Within r2SCAN, an ordered alloy with Ti substituting for 1 of 16 Ge atoms in Ge (Fd-3m) (electrically neutral F-43m cell of Ge15Ti, shear loading along [11-2] on (111), fully relaxed apart from the imposed shear) is found to have a true shear stress at a shear strain of 1.4% of 0.47 GPa, a true shear stress at a shear strain of 3.5% of 1.16 GPa, a true shear stress at a shear strain of 7% of 2.23 GPa, a true shear stress at a shear strain of 10.5% of 3.17 GPa, a true shear stress at a shear strain of 14% of 3.93 GPa and a true shear stress at a shear strain of 17.5% of 4.49 GPa. Within r²SCAN+rVV10, the etch step (*N)2SiF2 + HF(g) + HF(g) → (*N)SiF3 + *NH + HF(g) (HF breaking the Si-N back bond, with a second HF as the proton's relay; once the site has reacted with 1 HF) on non-crystalline Si3N4 with surface concentrations [NH2] = 4.3 nm⁻² and [NH] = 4.3 nm⁻² (central Si with r(Si–F) = 1.59, 1.61 Å and r(Si–N) = 1.73, 1.75 Å before reaction, scissile bond 1.73 Å, A_cell = 1.16 nm²) (remark: not checked against measurements; a proton is already shared or passed in the adsorbed state; one patch of a glass that a learned potential made; one site of one small amorphous model; the surface is metastable, as it has a lower form) is found to have a co-adsorption energy of the two reactant molecules (negative if bound) of -1.69 eV.